DFT results

When a Mo substitutional on Cr in cubic WCr₄Ga (No. 216) (substituted fraction x = 1/16) is calculated with revTPSS, the electronic density of states near the Fermi level (within about 0.4 eV) is 0.696 states/eV per atom.

We ran HISS on the (101) surface of Sc5MnCu4 (P4/mmm) (12.5 Å film) (remark: doubtful) and found that its vacuum work function is 3.53 eV.

We ran AM05 on orthorhombic Zr₃TiTa₂Ge₄ (No. 38) (remark: doubtful: it includes the strain energy of another functional's geometry) and found that its ΔE_mix vs. P4/mbm Ti₂TaGe₂ and P4/mbm Zr₂TaGe₂ is 16.21 meV atom⁻¹.

We ran BEEF-vdW on a cubic ScIrCoGa(1 1 0) slab (No. 216) (6.4-Å-thick slab) and found that its electronic density of states near the Fermi level (within about 0.2 eV) is 0.644 states/eV per atom.

We ran SevenNet-0 (machine-learned potential) on a neutral Zr vacancy (17-fold site) in hexagonal Zr₅Ge₃O (No. 193) (pure-element reservoirs, 36-atom supercell) and found that its E_form is 2.30 eV.

We ran PBEsol+DMFT on the (110) surface of VPt4 (I4/m) (4.3 Å film) and found that its largest screened d-shell local moment in the paramagnetic phase is 0.589 Bohr magnetons, its max. instantaneous d moment is 1.938 Bohr magnetons and its ratio of the quasiparticle effective mass to the band mass is 1.172.

We ran DFT (LDA) on an In substitutional on Zn in tetragonal Ni₆Zn₂N (No. 123) (substituted fraction x = 1/8) and found that its electronic density of states near the Fermi level (within about 0.4 eV) is 0.757 states/eV per atom.

When orthorhombic Mg₃Zn₂ (No. 71) is calculated with DFT (LDA) (remark: without LO-TO splitting), the top zone-centre optical mode is 296 cm^-1.

When the (100) surface of BeZn4S5 (I-4m2) (3.7 Å film) is calculated with sX-LDA, the electron affinity (EA) is 3.06 eV.

When rhombohedral neodymium oxide fluoride is calculated with SOGGA, the largest atomic spin magnetic moment is 2.833 Bohr magnetons.

When Fe4Si3Ge5 (C2) is calculated with DFT-HSE06, the volume is 15.4 A^3/atom.

When a hexagonal MnIr₃(112̄0) slab (No. 187) (6.7-Å-thick slab) is calculated with DFT-PBEsol (remark: doubtful), the surface energy is 3.40 J m-2.

When Se substituting for O (next to 2 Ca and 3 Ti) in CaTi2O4 (Cmcm) (1 in 24) is calculated with r2SCAN+rVV10, the substitution energy E_sub is 6.38 eV.

We ran DFT (LDA) on neutral Sb on the As site in tetragonal In₄AsSb₃ (No. 121) (pure-element reservoirs, 32-atom supercell) (remark: doubtful: it includes the strain energy of another functional's geometry) and found that its E_form is 0.11 eV.

When a Pb substitutional on Sn in hexagonal PdAu₆Sn (No. 187) (substituted fraction x = 1/6) is calculated with DFT-r2SCAN, the a-axis lattice constant is 5.838 Å, the unit-cell edge length c is 4.845 Å, the average distance from the dopant site to its 12 nearest neighbors is 2.985 Å and the relative change in volume per atom is 0.581 %.

We ran DFT-r2SCAN on a Pb substitutional on Si in davemaoite (monocalcium silicate) (No. 221) (substituted fraction x = 1/8) and found that its a-axis lattice constant is 3.657 Å, its average distance from the dopant site to its 6 nearest neighbors is 2.008 Å and its relative change in volume per atom is 7.410 %.

We ran DFT-PBEsol on RuNi2Pt2Pd (I-4m2) and found that its electronic density of states near the Fermi level (within about 0.4 eV) is 1.480 states/eV per atom, its spin polarization around the Fermi energy is -5.11 %, its Hill shear modulus is 100.9 GPa, its VRH Young's modulus is 268.1 GPa, its highest zone-center phonon frequency of the computed cell is 245.2 cm^-1 and its largest atomic spin magnetic moment is 0.248 Bohr magnetons.

When the (100) surface of BeCd3Te4 (I-42m) (9.4 Å film) is calculated with DFT-r2SCAN, the theoretical Eg is 0.93 eV.

We ran rev-vdW-DF2 on an orthorhombic KLiCu₂Cl₄(0 0 1) slab (No. 23) (4.0-Å-thick slab) (remark: doubtful: the result may owe much to the strain of another method's geometry) and found that its theoretical Eg is 2.61 eV.

When a Pb substitutional on Ge in inverse Heusler Mn₂CoGe (substituted fraction x = 1/8) is calculated with DFT-PBEsol (remark: doubtful), the total spin moment per cell is 24.01 Bohr magnetons and the largest atomic spin magnetic moment is 2.754 Bohr magnetons.

We ran PET-OMAD-S (machine-learned potential) on a tetragonal Y₅Bi₄S(0 0 1) slab (No. 87) (12.3-Å-thick slab) and found that its surface energy is 0.50 J m-2.

When neutral S on the Hg site (site 1 of 2) in trigonal Hg₂Zn₄S₅Se (No. 156) (36-atom host supercell) is calculated with DFT-HSE06, the theoretical widest DOS gap near the Fermi level EF is 1.758 eV and the theoretical energy separation between the highest filled and lowest empty states is 1.758 eV.

When a neutral Sn-on-Te antisite in SrSnSeTe (Pmm2) (32-atom cell) is calculated with DFT-r2SCAN (remark: doubtful: the moment doesn't fit the electron count, so bands are partly filled on this k-mesh), the total spin moment per cell is 1 Bohr magnetons and the largest atomic spin magnetic moment is 0.412 Bohr magnetons.

We ran DFT-PBEsol on a monoclinic Cs₂CdAsH(1 0 0) slab (No. 11) (21.7-Å-thick slab) and found that its electron affinity (EA) is 0.90 eV.